The (013) surface of HfPtSi (Pnma) was studied in DFT (PBEsol), where its surface formation energy equals 2.29 J/m^2.